At the WC level, YZn4Ag (F-43m, no. 216) (on the lattice of YPd4Ag) shows a density of states within about 0.2 eV of the Fermi level of 0.521 states/eV per atom.